With r2SCAN-D4//ωB97X-D3(BJ), we obtain for the gas-phase ion-pair formation e⁻ + NbO(OMe)3 → Nb(OMe)3⁺ + O⁻ + e⁻ (remark: not checked against measurements) a minimum energy thermochemically required for the reaction at 0 K of 11.94 eV.
With CCSD(T)//ωB97X-D3(BJ), we obtain for the gas-phase dissociative electron attachment e⁻ + PH2(NHMe) → PH(NHMe) + H⁻ (remark: not checked against measurements) a minimum energy thermochemically required for the reaction at 0 K of 2.48 eV.
With ωB97M-V//ωB97X-D3(BJ), we obtain for electron-impact cracking of ZnFBr gas to ZnF⁺ + Br + 2e⁻ (remark: not checked against measurements) a minimum energy thermochemically required for the reaction at 0 K of 13.17 eV.
With B2GP-PLYP-D3(BJ)//ωB97X-D3(BJ), we obtain for the gas-phase dissociative ionization e⁻ + hmds → (CH3)2SiNSi(CH3)3⁺ + CH3 + 2 e⁻ (parent molecule: bis(trimethylsilyl)aminyl radical) (remark: not checked against measurements) a minimum energy thermochemically required for the reaction at 0 K of 9.28 eV.
Calculations on the gas-phase dissociative electron attachment e⁻ + HfCl(NMe2) → Hf(NMe2) + Cl⁻ with ωB97M-V//ωB97X-D3(BJ) (remark: not checked against measurements; the spin-orbit correction may lower a closed shell slightly too much) yield a minimum energy thermochemically required for the reaction at 0 K of 1.65 eV.
With CCSD(T)//ωB97X-D3(BJ), we obtain for neutral loss of OH on electron ionization of gaseous SiOCl(OH) (products: SiOCl⁺ + OH + 2 e⁻) (remark: not checked against measurements) a minimum energy thermochemically required for the reaction at 0 K of 14.53 eV.
With ωB97M-V//ωB97X-D3(BJ), we obtain for the gas-phase dissociative ionization e⁻ + NiF(dmap) → NiF + dmap⁺ (rearranged) + 2 e⁻ (dmap: 1-dimethylamino-2-propoxo) (remark: not checked against measurements) a minimum energy thermochemically required for the reaction at 0 K of 9.31 eV.
With ωB97M-V//ωB97X-D3(BJ), we obtain for the gas-phase dissociative electron attachment e⁻ + BH2(NHtBu) → BH2 + NHtBu⁻ (remark: not checked against measurements) a minimum energy thermochemically required for the reaction at 0 K of 5.16 eV.
Calculations on the gas-phase dissociative electron attachment e⁻ + PH2(iPr) → PH(iPr) + H⁻ with ωB97M-V//ωB97X-D3(BJ) (remark: not checked against measurements) yield a minimum energy thermochemically required for the reaction at 0 K of 2.70 eV.
Calculations on the gas-phase dissociative electron attachment e⁻ + InH(OMe) → InH⁻ + OCH3 with CCSD(T)//ωB97X-D3(BJ) (remark: not checked against measurements) yield a minimum energy thermochemically required for the reaction at 0 K of 1.53 eV.
With ωB97M-V//ωB97X-D3(BJ), we obtain for the gas-phase dissociative ionization e⁻ + PO(OMe) → P(OMe) + O⁺ + 2 e⁻ (remark: not checked against measurements; unsure, as CCSD(T) disagrees) a minimum energy thermochemically required for the reaction at 0 K of 21.03 eV.
With CCSD(T)//ωB97X-D3(BJ), we obtain for dissociative ionization of gaseous Si(NCO) by electron impact yielding Si⁺ + NCO + 2 e⁻ (remark: not checked against measurements) a minimum energy thermochemically required for the reaction at 0 K of 12.74 eV.
Calculations on the gas-phase DEA reaction HfFCl + e⁻ → HfF + Cl⁻ with B2GP-PLYP-D3(BJ)//ωB97X-D3(BJ) (remark: not checked against measurements) yield a minimum energy thermochemically required for the reaction at 0 K of 1.55 eV.
Calculations on the gas-phase dissociative ionization e⁻ + SnH3(SiMe3) → SnH3 + SiMe3⁺ + 2 e⁻ with ωB97M-V//ωB97X-D3(BJ) (remark: not checked against measurements) yield a minimum energy thermochemically required for the reaction at 0 K of 9.03 eV.
With ωB97M-V//ωB97X-D3(BJ), we obtain for the gas-phase dissociative electron attachment e⁻ + Ta(NtBu)Br2 → Ta(NtBu)Br⁻ + Br (remark: not checked against measurements; includes a large, rough spin-orbit shift) a minimum energy thermochemically required for the reaction at 0 K of 2.72 eV.
Calculations on the gas-phase ion-pair formation e⁻ + MoCp2Cl → MoCpCl⁺ + Cp⁻ + e⁻ with B2GP-PLYP-D3(BJ)//ωB97X-D3(BJ) (remark: not checked against measurements) yield a minimum energy thermochemically required for the reaction at 0 K of 8.60 eV.
Calculations on the gas-phase dissociative ionization e⁻ + Si(OH)(OEt)3 → Si(OH)(OEt)2⁺ + OEt + 2 e⁻ with B2GP-PLYP-D3(BJ)//ωB97X-D3(BJ) (remark: not checked against measurements; a structure keeps a stray imaginary mode) yield a minimum energy thermochemically required for the reaction at 0 K of 11.28 eV.
Calculations on the gas-phase ion-pair formation e⁻ + Bi(vinyl)2 → Bi(vinyl)⁺ + C2H3⁻ + e⁻ with r2SCAN-D4//ωB97X-D3(BJ) (remark: not checked against measurements) yield a minimum energy thermochemically required for the reaction at 0 K of 9.14 eV.
With B2GP-PLYP-D3(BJ)//ωB97X-D3(BJ), we obtain for the gas-phase dissociative electron attachment e⁻ + SiFBr2 → SiFBr⁻ + Br (remark: not checked against measurements) a minimum energy thermochemically required for the reaction at 0 K of 1.18 eV.
Calculations on H atom elimination from GaH2(OH) upon gas-phase electron capture to leave the GaH(OH)⁻ anion with ωB97M-V//ωB97X-D3(BJ) (remark: not checked against measurements) yield a minimum energy thermochemically required for the reaction at 0 K of 1.90 eV.
With ωB97M-V//ωB97X-D3(BJ), we obtain for the gas-phase DEA reaction AlCl2(OSiH3) + e⁻ → AlCl(OSiH3) + Cl⁻ (remark: not checked against measurements) a minimum energy thermochemically required for the reaction at 0 K of 1.50 eV.
With r2SCAN-D4//ωB97X-D3(BJ), we obtain for the gas-phase dissociative ionization e⁻ + nPrOH → nPr + OH⁺ + 2 e⁻ (parent molecule: 1-propanol) a minimum energy thermochemically required for the reaction at 0 K of 16.68 eV.
With r2SCAN-D4//ωB97X-D3(BJ), we obtain for the DEA reaction of an isolated Sn(OAc) molecule yielding Sn⁻ and neutral OAc (remark: not checked against measurements) a minimum energy thermochemically required for the reaction at 0 K of 2.48 eV.
Calculations on the EI fragmentation Rh(C2H4)2 + e⁻ → [C2H4]⁺ + Rh(C2H4) + 2e⁻ (gas phase) with CCSD(T)//ωB97X-D3(BJ) (remark: not checked against measurements) yield a minimum energy thermochemically required for the reaction at 0 K of 11.92 eV.